DFT results

DFT (r2SCAN) predicts that SnC9Si2 (No. 115) (+1.2% uniaxial deformation along [110]) has a mean ε_trans of -0.256 %.
DFT (r2SCAN) predicts that B11 TiAu (No. 129) (-0.8% uniaxial deformation along [001]) has a mean ε_trans of 0.317 %.
DFT (r2SCAN) predicts that Ag2CuAlSe4 (I-4) (+2.4% uniaxial strain along [001]) has a mean ε_trans of -1.017 %.
DFT (r2SCAN) gives L10 TiIr (-1.6% uniaxial deformation along [001]) a mean ε_trans of 0.591 %.
r2SCAN+D3(BJ) predicts that 1T-HfTe2 (-0.8% uniaxial deformation along [11-20]) has a mean ε_trans of 0.156 %.
DFT (r2SCAN) gives RhPt8 (No. 139) (+1.5% uniaxial deformation along [001]) a mean ε_trans of -0.590 %.
DFT (r2SCAN) predicts that NiCO3 (R-3c) (-1% uniaxial strain along [1-100]) (remark: not the ground state) has a mean ε_trans of 0.311 %.
DFT (r2SCAN) gives AuCu3 (I4/mmm) (+4.5% uniaxial strain along [001]) a mean ε_trans of -1.711 %.
DFT-PBEsol gives Mg2LaSmCu4 (No. 187) (+0.5% uniaxial deformation along [0001]) a mean ε_trans of -0.190 %.
DFT-PBEsol gives keatite (SiO2) (No. 96) (-0.75% uniaxial deformation along [001]) a mean ε_trans of 0.133 %.
DFT-PBEsol predicts that AgAlGeS4 (No. 82) (+1% uniaxial deformation along [001]) has a mean ε_trans of -0.467 %.
DFT-PBEsol predicts that GdVO4 (I41/amd) (+1% uniaxial strain along [110]) has a mean ε_trans of -0.425 %.
DFT (r2SCAN) gives B2Al2NP3 (P3m1) (+1% uniaxial strain along [11-20]) a mean ε_trans of -0.163 %.
DFT (r2SCAN) predicts that SrTa4O11 (No. 182) (-1% uniaxial deformation along [1-100]) has a mean ε_trans of 0.486 %.
DFT (r2SCAN) gives BaPb3 (No. 166) (+2.25% uniaxial deformation along [0001]) a mean ε_trans of -0.532 %.
DFT-PBEsol predicts that PtNi7 (No. 187) (+1.5% uniaxial deformation along [11-20]) has a mean ε_trans of -0.478 %.